Bi2Cs2MgSr (P-4m2) | SevenNet-l3i5 (machine-learned potential) (remark: without LO-TO splitting) | ω_max(Γ) 160 cm^-1
L12 NiPt3 (Pm-3m) | DFT-LDA (remark: without LO-TO splitting) | ω_max(Γ) 218 cm^-1